{"compound": "CaSnS2F", "space_group": "P4/nmm", "method": "r2SCAN+rVV10", "phonon free energy at 50 K [meV atom⁻¹]": 37, "phonon free energy at 100 K [meV atom⁻¹]": 34, "phonon free energy at 200 K [meV atom⁻¹]": 18, "phonon free energy at 298 K [meV atom⁻¹]": -8, "phonon free energy at 600 K [meV atom⁻¹]": -129, "phonon free energy at 1000 K [meV atom⁻¹]": -349}
{"compound": "CaAl2S4", "space_group": "Pnma", "method": "r²SCAN", "phonon free energy at 50 K [meV atom⁻¹]": 47, "phonon free energy at 100 K [meV atom⁻¹]": 45, "phonon free energy at 200 K [meV atom⁻¹]": 33, "phonon free energy at 298 K [meV atom⁻¹]": 12, "phonon free energy at 600 K [meV atom⁻¹]": -92, "phonon free energy at 1000 K [meV atom⁻¹]": -289}